Ge(111), with one H on each top Ge atom, after replacing 7.2 H per nm² by Br, 1.25 nm² cell | r2SCAN+rVV10 (remark: from a provisional projection) | mean Br-Ge ICOHP (added Br bonded to 1 Ge) -5.86 eV | mean Br-Ge bond order ICOBI (added Br bonded to 1 Ge) 0.94